Computed values

revPBE+D3(BJ) predicts that ordered AlSb$_{0.75}$As$_{0.25}$ (space group P$\bar{4}$3m) (remark: doubtful: it includes the strain energy of another functional's geometry) has an energy of mixing ΔE$_{mix}$ (reference states: AlAs and AlSb, both in space group F$\bar{4}$3m) of 22.27 meV atom⁻¹.
PBE0 predicts that ordered AlSb$_{0.5}$As$_{0.5}$ (space group P$\bar{4}$m2) (remark: doubtful: it includes the strain energy of another functional's geometry) has an energy of mixing ΔE$_{mix}$ (reference states: AlAs and AlSb, both in space group F$\bar{4}$3m) of 40.50 meV atom⁻¹.